DFT results

When K2CrH5 (P4/mmm) is calculated with DFT (PBEsol) (remark: not the ground state), the calculated electronic band gap is 0.94 eV.

When ZnAlAsSe (R3m) is calculated with evGW0@PBEsol, the calculated electronic band gap is 2.54 eV.